Simulation summary

AgGaP2S6 [C2] was studied in DFT-r2SCAN, where its electron effective mass m* equals 0.41 m₀.

Ga(Zn) in ordered CaMg0.5Zn1.5 [R-3m] (1 in 12) was studied in HSE12s, where its average DOS within approximately ±0.4 eV of the Fermi level equals 0.491 states/eV per atom.